CaLa2Hg3 in No. 123 | AM05 | DOS near EF (about ±0.2 eV): 0.901 states/eV per atom
Ti3ReNi2 in No. 123 | r2SCAN | DOS near EF (about ±0.2 eV): 1.024 states/eV per atom
BaSrAu4 in No. 191 | WC | DOS near EF (about ±0.2 eV): 0.317 states/eV per atom
MoNb in No. 227 | TM (remark: doubtful) | DOS near EF (about ±0.2 eV): 0.697 states/eV per atom | Fermi velocity averaged over the Fermi surface: 6.874 10⁵ m/s
hexagonal Sb2Te in No. 164, biaxially strained by +0.75% in the (10-10) plane | HSE06+D3(BJ) | DOS near EF (about ±0.2 eV): 0.069 states/eV per atom | elastic strain energy: 0.702 meV per atom | average of the two in-plane principal stresses (tension taken as positive): 0.502 GPa
Nb2Pd3 in No. 71, +3% strain along the [010] axis, no transverse cell relaxation | OFR2 | DOS near EF (about ±0.2 eV): 0.758 states/eV per atom
Hf2ZrPb3 in No. 65 | OFR2 | DOS near EF (about ±0.2 eV): 0.388 states/eV per atom
AuMgBi in R-3m | AM05 | DOS near EF (about ±0.2 eV): 0.417 states/eV per atom